Computed values

substrate-free ZrO$_2$ film 6 cation layers thick, cut parallel to the (001) plane of the monoclinic P21/c crystal, unpassivated slab, 2×1 in-plane supercell, 1 Si in place of Zr per 54 Å², dopants in the second cation plane
functional: one-shot HSE06 on r2SCAN+rVV10 orbitals and geometries
remark: not checked against measurements
Si solution energy E$_{sol}$ (α-cristobalite as source, monoclinic ZrO$_2$ as by-product): 0.985 eV per Si